Simulation summary

SiH2(NEt2)2 adsorbed on α-cristobalite SiO2(101) with 4.9 single silanols per nm² (molecular adsorption, coverage 0.61 nm⁻²) was studied in r²SCAN+rVV10, where its shortest hydrogen bond (O-H···N, from the surface's H to the acceptor) equals 1.84 Å, its largest change in Si-N bond length on adsorption equals 0.029 Å, its largest change in C-N bond length on adsorption equals 0.019 Å and its largest change in Si-H bond length on adsorption equals -0.015 Å.